DFT results

At the r2SCAN+rVV10 level, HgCd7Te8 (space group F-43m) shows a cell volume per atom of 35 Å³ per atom.
At the the study of a defect (r2SCAN+rVV10, against HSE06's band edges) level, a tin substitutional on antimony in In4Sb3As (space group P-43m) shows a defect formation energy for a midgap Fermi level, minimized over the allowed atomic chemical potentials of 0.57 eV.
At the DFT-r2SCAN level, the (001) surface of TbNb2N4 (space group Cmcm) shows a surface energy γ of 1.7 J/m².
At the DFT-r2SCAN level, BaP3 (space group C2/m) shows a density ρ of 3.82 g/cm³, an E_compound − E_competing phases of -33 meV/atom and an E_coh of 3.89 eV per atom.